Computed values

Mg4Zn3 (space group P6_3/m, #176); optB88-vdW; theoretical bandgap energy: 0.00 eV
Sc2Mo2B3 (space group P-1); r2SCAN+D3(BJ); theoretical bandgap energy: 0.00 eV
BaV2F6 (space group P-31m), (11-20) surface, 11.0 Å film; HSE06 hybrid DFT (remark: not the ground state); theoretical bandgap energy: 2.69 eV
Ca3Pd (space group Pnma, #62); HSE06 hybrid DFT; theoretical bandgap energy: 0.00 eV
Rb2Se5 (space group C2/m, #12), (010) surface plane, 12.7 Å film; HSE06 hybrid DFT; theoretical bandgap energy: 1.61 eV
AgGaOS (space group P21/c), (001) surface, 11.6 Å film; vdW-DF2; theoretical bandgap energy: 1.56 eV
La2PtGa (space group P2_1/m, #11), (010) surface plane, 13.0 Å film; DFT-LDA; theoretical bandgap energy: 0.00 eV
VNbO4 (space group C2/m, #12), (110) surface plane, 7.3 Å film; HSE06 hybrid DFT; theoretical bandgap energy: 2.73 eV